Computed values

Crystal	Space group	Functional	Electronic density of states at the Fermi level N(EF) [per eV per atom]
UIr2Zn20	Fd-3m	r²SCAN	0.26
Ti₄Pd₃Cu₄	Immm, no. 71	r²SCAN	0.63
Ce4N2Te2S	C2/m	r²SCAN	0.76
Ca₂Cu₃AgSn₄	P4̄m2, no. 115	r²SCAN	0.36
Sc₃NiPd₂	P4/mmm, no. 123	r²SCAN	0.59
Ba4In3Ga	Pmm2	r²SCAN	0.31
Nb₂PdCu	P4/mmm, no. 123	r²SCAN	0.65
Sc₃Ir₂Ga	P4/mmm, no. 123	r²SCAN	0.39
ScIr₂Si	Cmcm, no. 63	r²SCAN	0.64
CaCoP	C2/m, no. 12	r²SCAN	0.43
Sr₈NiMn₂N₈	C2/m, no. 12	r²SCAN	0.24
ScTiCuGa	F-43m	r²SCAN	0.30
Y₂Fe₅C₄	Fmmm, no. 69	r²SCAN	0.49
ZrPdPtAu	I4̄m2, no. 119	r²SCAN	0.32
CaMg₄Ga₂	P4₂/mnm, no. 136	r²SCAN	0.44
La₂Cu₂Al₃	C2/m, no. 12	r²SCAN	0.53